DFT results

With r²SCAN+rVV10, we obtain for the reaction Si-O + H2O → Si-OH + H-O of one molecule with one Si-O bond in amorphous phase of SiO<sub>2</sub> (at one 1.61 Å bond picked for a low transition state, with the attacked Si bonded to 4 O, and the leaving O to 2 Si at an angle of 132° to the bond) (remark: this method missed its lab check on reaction energies; a learned potential made the glass) a reaction energy relative to the gas-phase molecule and the pristine glass (negative = exothermic) of -0.49 eV.